| crystal | case | theory | remark | result |
|---|---|---|---|---|
| bare Ru(0001) | reaction Ru(tmm)(CO)3 → C7H5O3Ru* + H* (by C-H scission; Ru(tmm)(CO)3 = tricarbonyl(trimethylenemethane)ruthenium) at a full inhibitor layer of pentanenitrile (bound by BuCN → C5H8N* + ½ H2; 2.5 per nm²), 1.57 nm² cell, gas at 10 Pa | transition-state theory on rev-vdW-DF2//r2SCAN+rVV10 | not checked against measurements; assumes that the H is carried off; with estimated vibrations | log10 of the site-normalized net reaction rate in s⁻¹ at 150 °C, with competing channels neglected -7.6; log10 of the site-normalized net reaction rate in s⁻¹ at 250 °C, with competing channels neglected -6.4; log10 of the site-normalized net reaction rate in s⁻¹ at 350 °C, with competing channels neglected -5.6 |
| pristine AlN(10$\bar{1}$0) | surface Al atom (bonded to 3 N, and to Cl of the adsorbate; 0.1 Å above the adsorbate-free surface's top heavy atom) beside reacted SiCl4 (split into Cl3Si (on Al and N) and Cl (on Al)), adsorbate coverage of 1.08 per nm² | HSE06 ΔSCF on r2SCAN+rVV10 geometries | its lab check passed, but had no case like this; other products may be lower | Al 2p3/2 CLS relative to the substrate component 1.21 eV |